1. tetragonal (P42/nmc) ZrO2 with Nd on 18.8% of the cation sites and compensating vacancies on 4.69% of the O sites, stress-free, one quasi-random Zr26Nd6O61 cell: DFT-HSE06 (remark: not checked against measurements; the tetragonal cell is distorted, and is tetragonal only on average; nearer to cubic than to tetragonal) shortest edge of the pseudocubic cell 5.177 Å, middle edge of the pseudocubic cell 5.187 Å, longest edge of the pseudocubic cell 5.201 Å
2. the reaction Al(N(CH3)2)(acac)* → Al(acac)* + N(CH3)2* on Al/Ni-terminated NiAl(110), acac: acetylacetonate: RPBE//rev-vdW-DF2 activation barrier from the adsorbed reactant 0.91 eV